Computed values

At the r2SCAN+rVV10 level, RuSF2 [P2_1, no. 4] shows a volume of 14.7 Å³ per atom.